* clean Ru(0001) surface versus an a-Al2O3 surface with 7.2 OH groups per nm², initial uptake of bis(ethylcyclopentadienyl)ruthenium after the inhibitor butanal (100 Pa; a full layer wherever it stays), precursor gas at 10 Pa: transition-state theory on rev-vdW-DF2//r2SCAN+rVV10 (no better than guessing on published processes) (remark: this method missed its lab check on sticking probabilities; first steps on ideal surfaces, not a film's selectivity; one patch of a glass that a learned potential made; the slab has a lower form; this approach missed its lab check on selectivity; uptake on Al2O3 is rough; uptake on Ru(0001) is rough) base-10 logarithm of the uptake rate on Ru(0001) relative to Al2O3 at 150 °C 4.2, base-10 logarithm of the uptake rate on Ru(0001) relative to Al2O3 at 250 °C 3.5, base-10 logarithm of the uptake rate on Ru(0001) relative to Al2O3 at 350 °C 3.1